Task: estimate the r2SCAN result for a pair made of a C self-interstitial and a C self-interstitial (Cᵢ–Cᵢ) in cubic diamond (C) (charge +1, C2h symmetry, local vibrational mode: the highest of 5 found about its light atoms, shared by the defect's C and C) (remark: the defect has a further local mode, which wasn't calculated).
Answer: angle of the motion from a ⟨111⟩ direction (for one of the defect's two C) 3 degrees

Task: estimate the r2SCAN result for a pair made of a H interstitial defect and substitutional B (Hᵢ–B_Si) in c-Si (charge 0, C3v symmetry, local vibrational mode: the 3rd highest of 3).
Answer: angle of the motion from a ⟨111⟩ direction (for the defect's B) 1 degrees